Computed values

## cubic Mn$_{7}$SrO$_{12}$
LDA results
density of states within about 0.4 eV of the Fermi energy: 0.381 states/eV per atom
spin polarisation of the electronic states near the Fermi level: -4.26 %
maximum local spin moment: 3.773 μB

## NbWGe2Si2 (C2/m), at 5 GPa
r²SCAN results
longest center-to-vertex distance in the Nb coordination polyhedron: 2.706 Å
volumetric strain: -2.496 %